DFT results

When cyclo[CCH₂CH₂CH(O)CHCH₂CH₂CH](ads) + O(ads) → cyclo[CCH(O)CH₂CH₂CCHCH₂CH₂](ads) + OH(ads) on Ru(0001) is calculated with optB88-vdW//rev-vdW-DF2 (remark: not checked against measurements), the reaction energy with each species adsorbed separately is 0.50 eV.
We ran r²SCAN+rVV10 on the reaction [C2H3O2]* + Mo(cht)(CO)3 → [C2H3O2]Mo(cht)(CO)2* + CO (Mo(cht)(CO)3 = tricarbonyl(cycloheptatriene)molybdenum) at a full inhibitor layer of acetic acid (bound by AcOH + OH* → C2H3O2* + H2O; 3.4 per nm²), less one molecule per cell, on amorphous SiO₂ with 4.1×10¹⁴ OH/cm² (surface cell area 1.45 nm²) (remark: not checked against measurements; one patch of a glass that a learned potential made; the slab has a lower form) and found that its ΔE, separated reactants → adsorbed products is 0.57 eV and its energy of the separated products relative to the separated reactants is 0.80 eV.
When the reaction MoO(OH)Cl2* → MoO2Cl2* + H* on Mo/N-terminated β-Mo2N(001) is calculated with r²SCAN+rVV10//rev-vdW-DF2 (remark: this method puts whole depositions too far uphill), the reaction energy with each species adsorbed separately is -0.59 eV.
We ran optB88-vdW//rev-vdW-DF2 on the dissociation of adsorbed CHCHCHCHCHO into adsorbed CHCHCHCCHO and H on Cu(111) (remark: not checked against measurements) and found that its reaction energy with each species adsorbed separately is 0.50 eV.
When the reaction Mo((CH3)3CN)2(N(CH3)2)* → Mo((CH3)3CN)2* + N(CH3)2* on Mo(321) is calculated with RPBE//rev-vdW-DF2 (remark: this method puts whole depositions too far uphill), the reaction energy with each species adsorbed separately is -1.52 eV.
When the surface reaction cyclo[CH(O)CH₂CH₂CHCHCH](ads) → chd(ads) + O(ads) on W(110) (chd: 1,3-cyclohexadiene) is calculated with rev-vdW-DF2 (remark: not checked against measurements), the reaction energy with each species adsorbed separately is -1.41 eV.
When the conversion of adsorbed CH₂CHCH₂ and adsorbed oxygen into adsorbed CH₂CHCH and adsorbed OH on Ir(211) is calculated with optB88-vdW//rev-vdW-DF2 (remark: not checked against measurements), the reaction energy with each species adsorbed separately is 0.24 eV.
When the dissociation of adsorbed CH₃N into adsorbed CH₂N and H on Rh(111) is calculated with optB88-vdW//rev-vdW-DF2 (remark: not checked against measurements), the reaction energy with each species adsorbed separately is 0.25 eV.
When cleavage of hydrogen from surface-bound CH₃CH₂CH₂CH₂, with CH₃CH₂CH₂CH and H both staying adsorbed, on Mo₃Si(110) terminated by silicon is calculated with r²SCAN+rVV10//rev-vdW-DF2 (remark: not checked against measurements), the reaction energy with each species adsorbed separately is 0.79 eV.
We ran optB88-vdW//rev-vdW-DF2 on TiF* + H* → Ti* + HF* on an Al-terminated Al₃Ti(110) slab (remark: this method puts whole depositions too far uphill) and found that its reaction energy with each species adsorbed separately is 2.29 eV.
When the elementary step SiBr₂Cl₂* + * → SiBrCl₂* + Br* on C54-TiSi₂(111) with Si termination is calculated with r²SCAN+rVV10//rev-vdW-DF2 (remark: not checked against measurements), the reaction energy with each species adsorbed separately is -0.84 eV.
When the reaction Al(CH3)2ClF* → Al(CH3)2F* + Cl* on Al/Rh-terminated RhAl(110) is calculated with optB88-vdW//rev-vdW-DF2 (remark: this method puts whole depositions too far uphill), the reaction energy with each species adsorbed separately is -0.22 eV.
We ran RPBE//rev-vdW-DF2 on Ta(NH)Cl* dissociation to Ta(NH)* + Cl* over ε-TaN(10-11) with N termination (remark: this method puts whole depositions too far uphill) and found that its reaction energy with each species adsorbed separately is 0.56 eV.
When the reaction [C4H10N]* + MoCl5 → Cl* + [C4H10N]MoCl4 at a full inhibitor layer of butylamine (bound by BuNH2 → C4H10N* + ½ H2; 5.6 per nm²) on clean TiN(100) surface (surface cell area 1.78 nm²) is calculated with r²SCAN+rVV10 (remark: not checked against measurements; the separated products may be too high), the energy of the separated products relative to the separated reactants is -1.05 eV.
When the etch step (*Si)2GeF2 + F2(g) → (*Si)GeF3 + *SiF (F2 breaking the Ge-Si back bond; once the site has reacted with 1 F2; Ge in place of the reacting Si atom) on mono-F-terminated Si(100)-(2×1) (one F bonded to each dimer atom) (1.18 nm² supercell) is calculated with rev-vdW-DF2//r²SCAN+rVV10 (remark: not checked against measurements), the ΔE (separated reactants → product, best site) is -6.46 eV.
When the reaction Ni(tmeda)(C2H5)Cl* → Ni(tmeda)Cl* + C2H5* on Al/Ni-terminated NiAl(110) (tmeda: tetramethylethylenediamine) is calculated with r²SCAN+rVV10//rev-vdW-DF2 (remark: this method puts whole depositions too far uphill), the reaction energy with each species adsorbed separately is -0.72 eV.
When the ring → chain transition of a C6 cluster adsorbed on the silicon-terminated (10-12) face of NbSi₂ (chain-C6: a chain of bare carbon atoms, ring-C6: a ring of bare carbon atoms) is calculated with RPBE//rev-vdW-DF2 (remark: not checked against measurements; the surface itself rearranges), the reaction energy with each species adsorbed separately is -0.87 eV.
We ran HSE06-D3(BJ)//r²SCAN+rVV10 on the reaction OH* + BuNH2 → C4H10N* + H2O (BuNH2 = butylamine) on amorphous Al₂O₃ with 7.2×10¹⁴ OH/cm² (surface cell area 1.11 nm²) (remark: not checked against measurements; one patch of a glass that a learned potential made; the slab has a lower form) and found that its ΔE, separated reactants → adsorbed products is -0.36 eV, its energy of the separated products relative to the separated reactants is 0.39 eV, its ΔEr for non-interacting reactants going to non-interacting products, with the surface annealed is 0.21 eV and its desorption energy E_des of the gas-phase product is 0.75 eV.
We ran rev-vdW-DF2 on the reaction SiH3CH2CHCH2* → CH2CHCH2* + SiH3* on Si-terminated NiSi2(111) (remark: not checked against measurements) and found that its reaction energy with each species adsorbed separately is -0.43 eV.
When the reaction CHOH* → HCO* + H* on Al-terminated RuAl(100) is calculated with RPBE//rev-vdW-DF2 (remark: not checked against measurements), the reaction energy with each species adsorbed separately is -0.87 eV.